DFT results

MgZn15Ge16As8P24 [P1] by r2SCANh → computed Eg (with SOC) 1.84 eV, ρ 4.42 g/cm3, energy relative to competing phases 7 meV/atom
Lu2NiAg (001) [P4/mmm], nonmagnetic calculation by r²SCAN → surface formation energy 1.18 J/m²
Mg3RuO6 (21-34) [R-3] by r²SCAN → surface formation energy 1.09 J/m²
Mg2Ge2SbP3 [C2] by HSE06 → heat of formation -0.29 eV atom⁻¹
Zr5Sn4 (0001) [P6_3/mcm] by r²SCAN → surface formation energy 1.53 J/m²
SrSbF5 [Pbcm] by r²SCAN → computed electronic band gap 5.33 eV
Sr2Au5Sn3 [Ibam] by r²SCAN → heat of formation -0.57 eV atom⁻¹
La3CuO [Cmcm] by r²SCAN → ρ 6.77 g/cm3, energy relative to competing phases 52 meV/atom, cohesive energy 4.95 eV atom⁻¹, electronic DOS g(EF) 0.83 per eV per atom
MgTiAu2 (110) [Fm-3m] by r²SCAN (remark: on (110), C next to Ti, H to Au and Ti) → Ea(CH4(g) dissociative adsorption, r2SCAN) 0.584 eV, r2SCAN activation energy for dissociation of adsorbed CH4 0.81 eV, transition-state energy ETS for dissociative adsorption of CH4 (r²SCAN) 0.58 eV
Sc(SH)S [Cmc2_1] by vdW-DF3-opt2 → computed electronic band gap 1.12 eV
FeCo8 [I4/mmm], Cu as a dilute alloying solute by r²SCAN → E_sol(Cu) 0.06 eV, Cu solution enthalpy at saturation 0.06 eV, misfit volume of Cu -0.4 Å³, change in heat of solution ΔH_sol on going from the elemental reference to saturation 0.00 eV
Mg7In8SnSe16S4 [P3m1], start: HSE06 by GW (G0W0 from HSE06) → computed electronic band gap 0.71 eV
TiS3 [P21/m], (10-3) surface by r2SCAN+rVV10 → surface formation energy 0.33 J/m²
MgCd4Te5 [I-4] by the study of doping limits (r2SCAN+rVV10, against HSE06's band edges) → EF − EV at the p-type doping limit 0.00 eV, n-type pinning energy below the CBM -0.09 eV, larger of the n-type and p-type doping limits 0.00 eV
CaLaCrMoO6 [Pc] by HSE06 → cell volume per atom 11.8 A^3/atom
Y8CN3 (0001) [R-3m] by BEEF-vdW, on RPBE's structures → adsorption energy ΔE_O calculated with the BEEF-vdW functional -3.57 eV